Calculated properties

Formula  Space group  Method  Result
orthorhombic As1 Ni2 Sc6  Immm, No. 71  r2SCAN meta-GGA  mean Sc Bader volume 15.2 Å³; mean Ni Bader volume 25.6 Å³; mean As Bader volume 34.2 Å³
tetragonal Au2 Ca1 Ge2  I4/mmm, No. 139  r2SCAN meta-GGA  mean Ca Bader volume 14.3 Å³; mean Au Bader volume 26.2 Å³; mean Ge Bader volume 18.7 Å³
monoclinic Ac1 Cl6 Cs2 K1  P2_1/c, No. 14  r2SCAN+rVV10  mean Cs Bader volume 40.1 Å³; mean K Bader volume 20.7 Å³; mean Ac Bader volume 24.2 Å³; mean Cl Bader volume 38.9 Å³
orthorhombic Ba1 Gd2 Ni1 O5  Immm, No. 71  r2SCAN+U  mean Ba Bader volume 23.4 Å³; mean Gd Bader volume 14.4 Å³; mean Ni Bader volume 8.6 Å³; mean O Bader volume 13.2 Å³
tetragonal Al4 Ca1 Ga2 Pd1  P4/mmm, No. 123  r2SCAN meta-GGA  mean Ca Bader volume 14.4 Å³; mean Pd Bader volume 34.4 Å³; mean Ga Bader volume 29.5 Å³; mean Al Bader volume 10.1 Å³
tetragonal Ta1 Ti2 Zn1  P4/mmm, No. 123  r2SCAN meta-GGA  mean Ti Bader volume 12.5 Å³; mean Ta Bader volume 22.7 Å³; mean Zn Bader volume 18.9 Å³
orthorhombic As1 Bi2 Sc3  Fddd, No. 70  r2SCAN+rVV10  mean Sc Bader volume 12.1 Å³; mean Bi Bader volume 38.8 Å³; mean As Bader volume 32.8 Å³
orthorhombic Te3 Y2  Fddd, No. 70  r2SCAN+rVV10  mean Y Bader volume 16.3 Å³; mean Te Bader volume 46.7 Å³